We ran r2SCAN with HSE06's shift on a-Si23.6Al17.8O28.1N30.5 (remark: a learned potential made the glass) and found that its calculated Tauc band gap is 5.14 eV and its refractive index at 633 nm is 1.845. We ran r2SCAN+rVV10 on a-Hf15.8Al14Sc7O63.2 (remark: a learned potential made the glass) and found that its mass per unit volume is 6.603 g/cm^3, its Young's modulus is 159 GPa, its average cation coordination number is 5.79, its mean nearest-neighbour bond distance is 2.024 Å and its formation energy is -3.57 eV/atom. We ran HSE on amorphous Ge18As16Si15Te41.8Se9.2 (remark: a learned potential made the glass) and found that its calculated band gap E_g excluding band-tail states is 1.57 eV. We ran r2SCAN with HSE06's shift on a-La26Si11.7O62.3 (remark: a learned potential made the glass) and found that its calculated Tauc band gap is 5.60 eV and its refractive index at 633 nm is 1.922. We ran r2SCAN+rVV10 on a-Al20.7La10.9Nb6O62.4 (remark: a learned potential made the glass) and found that its mass per unit volume is 4.578 g/cm^3, its Young's modulus is 101 GPa, its average cation coordination number is 5.43, its mean nearest-neighbour bond distance is 2.110 Å and its formation energy is -3.34 eV/atom. When a-SiN:H (63 at.% Si, 31 at.% N and 6 at.% H, 2.345 g/cc) is calculated with r2SCAN+rVV10 (remark: a learned potential made the glass), the Young's modulus is 135 GPa, the mean coordination number (MCN) is 3.60, the mean nearest-neighbour bond distance is 2.043 Å, the formation energy is -0.395 eV/atom and the hydrostatic pressure P is -4.4 GPa. When a-La21Ti15.8O63.2 is calculated with r2SCAN with HSE06's shift (remark: a learned potential made the glass), the calculated Tauc band gap is 4.64 eV and the refractive index at 633 nm is 2.137. When amorphous Y63Sc21Zr9Hf7 oxide is calculated with r2SCAN+rVV10 (remark: a learned potential made the glass), the mass per unit volume is 5.250 g/cm^3, the Young's modulus is 122 GPa, the average cation coordination number is 6.16, the mean nearest-neighbour bond distance is 2.223 Å and the formation energy is -3.80 eV/atom. When a-Zr14.3Hf11.2La9.4O65.1 is calculated with r2SCAN with HSE06's shift (remark: a learned potential made the glass), the calculated Tauc band gap is 5.22 eV and the refractive index at 633 nm is 2.117. When a-SiCN:H (20 at.% Si, 26 at.% C, 14 at.% N and 40 at.% H, 2.172 g/cc) is calculated with r2SCAN with HSE06's shift (remark: a learned potential made the glass; this method failed a lab check: refractive index), the refractive index at 633 nm is 2.061. We ran r2SCAN+rVV10 on a-Ta22.1Nb4.4Al2.9O70.6 (remark: a learned potential made the glass) and found that its mass per unit volume is 6.739 g/cm^3, its Young's modulus is 89.6 GPa, its average cation coordination number is 5.50, its mean nearest-neighbour bond distance is 1.949 Å and its formation energy is -3.01 eV/atom. When a-Si22.2P9.5O68.3 is calculated with r2SCAN with HSE06's shift (remark: a learned potential made the glass), the calculated Tauc band gap is 7.81 eV and the refractive index at 633 nm is 1.502. When amorphous Pb45Nb27Zr20Bi8 oxide is calculated with r²SCAN (remark: a learned potential made the glass), the dielectric constant κ (static) is 22.7. We ran r²SCAN on amorphous Si67Al33 oxynitride with 65% N (remark: a learned potential made the glass) and found that its dielectric constant κ (static) is 8.65. When a-GeSbTeSe (atomic ratio Ge:Sb:Te:Se = 14:19:28.1:38.9) is calculated with r2SCAN+D3 (remark: a learned potential made the glass), the calculated band gap E_g excluding band-tail states is 1.31 eV. We ran r2SCAN with HSE06's shift on a-GeTeSe (atomic ratio Ge:Te:Se = 33:8:59) (remark: a learned potential made the glass; this method failed a lab check: Tauc gap, between like materials) and found that its calculated Tauc band gap is 1.31 eV. When amorphous Al36Y34Zr30 oxide is calculated with r2SCAN+rVV10 (remark: a learned potential made the glass), the mass per unit volume is 4.625 g/cm^3, the Young's modulus is 134 GPa, the average cation coordination number is 5.71, the mean nearest-neighbour bond distance is 2.102 Å and the formation energy is -3.58 eV/atom. When amorphous CoTaB alloy (atomic ratio Co:Ta:B = 75:16:9) is calculated with r²SCAN (remark: a learned potential made the glass), the mass per unit volume is 10.74 g/cm^3, the mean coordination number (MCN) is 12.3, the mean nearest-neighbour bond distance is 2.528 Å and the formation energy is 0.0320 eV/atom. When a-Al15.4Si15.4Ca7.7O61.5 is calculated with r2SCAN+rVV10 (remark: a learned potential made the glass), the mass per unit volume is 2.709 g/cm^3, the Young's modulus is 86.8 GPa, the average cation coordination number is 4.53, the mean nearest-neighbour bond distance is 1.905 Å and the formation energy is -3.16 eV/atom. We ran r2SCAN+rVV10 on a-Hf20.7Al8.7Si8.3O44.9N17.4 (remark: a learned potential made the glass) and found that its mass per unit volume is 6.949 g/cm^3, its Young's modulus is 149 GPa, its average cation coordination number is 5.20, its mean nearest-neighbour bond distance is 1.989 Å and its formation energy is -2.84 eV/atom. When a-Ta23Hf3.8Si2.7O70.5 is calculated with r2SCAN+rVV10 (remark: a learned potential made the glass), the mass per unit volume is 7.049 g/cm^3, the Young's modulus is 87.7 GPa, the average cation coordination number is 5.47, the mean nearest-neighbour bond distance is 1.948 Å and the formation energy is -3.09 eV/atom. When amorphous Hf31Nb27Y22Zr20 oxide is calculated with r²SCAN (remark: a learned potential made the glass), the dielectric constant κ (static) is 21.9. When amorphous In60Zn32Al8 oxide is calculated with r²SCAN (remark: a learned potential made the glass), the dielectric constant κ (static) is 14.4. We ran r²SCAN on a-Si21.1Al9.6Sr6.3O63 (remark: a learned potential made the glass) and found that its calculated bandgap energy with band tails included is 4.48 eV.